| Crystal | Symmetry | Functional | Formation energy [eV/atom] |
|---|---|---|---|
| triclinic Ca4Be3(SeO4)F12 | P1 | r2SCAN+rVV10 | -3.41 |
| orthorhombic Ta2NbCo3Si3 | Imm2 | DFT-r2SCAN | -0.62 |
| orthorhombic BaSrZr2O6 | Pmc2_1 | DFT-r2SCAN | -3.58 |
| orthorhombic PbMnO4 | Pbcn | r2SCAN+U | -1.48 |
| tetragonal CsMg4P3 | P4/mmm | DFT-r2SCAN | -0.81 |
| triclinic titanium niobium oxide | P-1 | DFT-r2SCAN | -3.01 |
| orthorhombic BeCN2 | Pna2_1 | DFT-r2SCAN | -0.47 |
| orthorhombic FeNi2Te | Cmcm | DFT-r2SCAN | 0.05 |
| Ba24Bi15O60(NO4) | R3m | DFT-r2SCAN | -1.89 |
| Sr2CaAlO4F | P4/mbm | HSEsol | -3.28 |
| Al39HfN40 | Cm | DFT-r2SCAN | -1.60 |
| monoclinic La2NiGeO6 | P2_1/c | r2SCAN+U | -2.83 |